First-principles data

K2WO4 [C2/m] by r2SCAN+rVV10 -> heat of formation -2.4 eV atom⁻¹; vs lab value: formation enthalpy -1581.6 kJ/mol (monoclinic, 298 K)
tetragonal BaLa2MgO5 [No. 140] by r2SCAN+rVV10 -> heat of formation -3.4 eV atom⁻¹
monoclinic Th(NO3)2(OH)2·2H2O [No. 15] by DFT-HSE06 -> heat of formation -1.2 eV atom⁻¹
monoclinic ZnAu2SnTe3S [No. 9] by r2SCAN+rVV10 -> heat of formation -0.2 eV atom⁻¹
Hg8Cd7PdO16 [C2/m] by DFT-HSE06 -> heat of formation -0.6 eV atom⁻¹
orthorhombic NdGa [No. 63] by DFT-PBEsol -> heat of formation -0.6 eV atom⁻¹
tetragonal Y2RuAg [No. 123] by DFT-r2SCAN -> heat of formation -0.4 eV atom⁻¹
hexagonal ordered Sc1.5Ga0.5N [No. 194] by r2SCANh -> heat of formation -1.7 eV atom⁻¹
Bi12GeO20 [I23] by DFT-r2SCAN -> heat of formation -1.4 eV atom⁻¹
CdSc2S4 thiospinel by r2SCAN+rVV10 -> heat of formation -1.8 eV atom⁻¹
orthorhombic Ac3AlSe6 [No. 36] by r2SCAN+rVV10 -> heat of formation -2.0 eV atom⁻¹
tetragonal Hf2N [No. 136] by DFT-PBEsol -> heat of formation -1.3 eV atom⁻¹
Sr2SeS [R-3m] by r2SCAN+rVV10 -> heat of formation -2.4 eV atom⁻¹
cubic Ca3Ag8 [No. 229] by DFT-r2SCAN -> heat of formation -0.2 eV atom⁻¹
orthorhombic HfFeSi2 [No. 71] by DFT-r2SCAN -> heat of formation -0.6 eV atom⁻¹
orthorhombic HfBi2 [No. 58] by r2SCAN+rVV10 -> heat of formation -0.2 eV atom⁻¹